[DFT (PBE)] HfMoCN [P3m1], Sn substituting for Mo, 25% Sn: density of electronic states g(E) within roughly 0.4 eV on either side of the Fermi level = 0.405 states/eV per atom
[r²SCAN+rVV10] PtSSe [P-3m1], Br_S, substituted fraction x = 1/8 (remark: doubtful: it relaxed to a cell whose proportions differ from the given one's by over 8%): density of electronic states g(E) within roughly 0.4 eV on either side of the Fermi level = 0.197 states/eV per atom